Computed values

vdW-DF2 run on Hf2Ti3Rh (space group No. 166), Ru replacing Rh (Ru_Rh), 1/4 substitution finished: substitutional energy = 0.33 eV
vdW-DF2 run on magnesium cyanamide (space group No. 166), Sn replacing Mg (Sn_Mg), 1/8 substitution (remark: doubtful: it includes the strain energy of another functional's geometry) finished: substitutional energy = 4.71 eV
DFT-LDA run on Ba4Hf3S10 (space group I4/mmm), Bi substituting for Hf (site 2 of 2), 1 in 6 (remark: doubtful: it includes the strain energy of another functional's geometry) finished: substitutional energy = 5.86 eV
HSE06 hybrid DFT run on YRh4B4 (space group P42/nmc), Al substituting for B, 1 in 16 finished: substitutional energy = -0.45 eV
r2SCAN meta-GGA run on ZrRh2Cu (space group Fm-3m), Ni substituting for Cu, 1 in 8 finished: substitutional energy = 0.38 eV
r2SCAN+SOC run on SrHgPb (space group No. 36), La replacing Sr (La_Sr), 1/8 substitution (remark: doubtful: it includes the strain energy of another functional's geometry) finished: substitutional energy = 0.13 eV
HSE06 hybrid DFT run on Sn3Ge8Si3 (space group P1), Pb substituting for Si (next to 4 Ge), 1 in 6 finished: substitutional energy = 0.54 eV
DFT-LDA run on SnGe3 (space group P-1), Pb substituting for Sn (next to 2 Ge and 2 Sn), 1 in 8 (remark: doubtful: it includes the strain energy of another functional's geometry) finished: substitutional energy = 0.52 eV
SG4 run on Ca2Mg3Ir (space group No. 194), Zr replacing Ca (Zr_Ca), 1/12 substitution finished: substitutional energy = 0.15 eV
HSE06 hybrid DFT run on ordered AgInSe1.5Te0.5 (space group No. 5), Ga replacing In (Ga_In), 1/8 substitution finished: substitutional energy = -0.02 eV
WC run on Mg3TiRh4 (space group P4/mmm), Pd substituting for Rh, 1 in 16 (remark: doubtful: it includes the strain energy of another functional's geometry) finished: substitutional energy = -0.38 eV
r2SCAN meta-GGA run on HgZnTe2 (space group P2), Cd substituting for Zn (site 2 of 2), 1 in 6 finished: substitutional energy = 0.03 eV
HSE06 hybrid DFT run on Pt2Ag (space group No. 143), Au replacing Pt (Au_Pt) (site 1 of 4), 1/24 substitution finished: substitutional energy = 0.09 eV
HSE06 hybrid DFT run on MgNbGa2 (space group P4/mmm), Cd substituting for Mg, 1 in 8 finished: substitutional energy = 0.57 eV
TM run on CoNiCuAl (space group F-43m), Ge substituting for Al, 1 in 8 (remark: doubtful: it includes the strain energy of another functional's geometry) finished: substitutional energy = -0.07 eV
HSE06 hybrid DFT run on PbSnSe2 (space group No. 10), S replacing Se (S_Se) (site 4 of 4), 1/16 substitution (remark: doubtful: it includes the strain energy of another functional's geometry) finished: substitutional energy = 0.11 eV